DFT results

trigonal IrNi3Co6Al2 (P3m1) by PBEsol => magnetic moment per atom 0.83 μ_B/atom
Cs2MnFeC6N6 (Fm-3m) by mBEEF => magnetic moment per atom 0.31 μ_B/atom
trigonal Rh4NiPt5 (P3m1), on the lattice of Rh4NiCu5 by r²SCAN (remark: doubtful) => magnetic moment per atom 0.39 μ_B/atom
Sr2CoBiO6 (I4/m) by PBEsol+SOC => magnetic moment per atom 0.13 μ_B/atom
tetragonal UNiGa5 (P4/mmm) by r²SCAN (remark: not the ground state) => magnetic moment per atom 0.32 μ_B/atom
hexagonal Co3Cu (P-6m2) by rSCAN => magnetic moment per atom 1.31 μ_B/atom
Sc3CoPt2 (P4/mmm), +1.5% biaxial strain in the (001) plane by LDA (remark: doubtful) => magnetic moment per atom 0.02 μ_B/atom
FeIrPtGa (F-43m) by HSE06 => magnetic moment per atom 0.96 μ_B/atom
V2O5 (I4/mmm), on the lattice of Nb2O5 by r²SCAN => magnetic moment per atom 0.00 μ_B/atom
orthorhombic Cr2Ru3Rh3Zn4 (Pmmm) by SCAN+rVV10 (remark: doubtful) => magnetic moment per atom 0.36 μ_B/atom
trigonal MnNiCl6 (P-31m) by vdW-DF-cx => magnetic moment per atom 0.62 μ_B/atom
orthorhombic Fe5Ir (Cmmm), at 2.5 GPa by PBEsol => magnetic moment per atom 2.13 μ_B/atom
Cr2PdTe6 (P-31m), +1% uniaxial strain along [11-20], other dimensions held by r2SCAN+rVV10 => magnetic moment per atom 0.60 μ_B/atom
Mn5In (Cmmm), +1% uniaxial strain along [010] by PBEsol => magnetic moment per atom 0.55 μ_B/atom
tetragonal Ni4Cu3 (I4/mmm) by WC => magnetic moment per atom 0.23 μ_B/atom
rhombohedral ScTi2NiO6 (R3) by HSE06 (remark: doubtful) => magnetic moment per atom 0.10 μ_B/atom